Computed values

formula & symmetry & system & method & computed band-gap energy [eV] \\
\hline
Cu$_2$SnTe$_3$ & Imm2 & (100) facet, 4.3 Å film & DFT-HSE06 & 1.02 \\